First-principles data

Cu3Au-type CdPt3 was studied in PBE, where its DOS within ~0.4 eV of EF equals 0.797 states/eV per atom.